| formula | symmetry | functional | result |
|---|---|---|---|
| Sc9B6N4H4 | P3m1, trigonal | DFT (r2SCAN) | enthalpy of formation -1.27 eV per atom |
| Ca3SbO (100) surface | Pm-3m, cubic | r2SCAN+rVV10 | specific surface energy 0.38 J m⁻² |
| ZrHf2O5Se (100) surface | P2_1/c, monoclinic | r2SCAN+rVV10 | VBM depth below vacuum 6.89 eV |
| GaFe8 (51-1) surface | C2/m, monoclinic | DFT (r2SCAN) | specific surface energy 2.39 J m⁻² |
| Mo2P3 | P-6m2, hexagonal | DFT (r2SCAN) | bulk modulus 180 GPa |
| TcNa2O4F | I4_1/amd, tetragonal | DFT (r2SCAN) | theoretical minimum direct band gap 3.35 eV |
| TaY3S7 | P6_3mc, hexagonal | DFT (r2SCAN) | enthalpy of formation -1.90 eV per atom |
| Cu2Zr2GeSi | I4mm, tetragonal | DFT (r2SCAN) | mean formation energy of a set of vacancies 2.41 eV |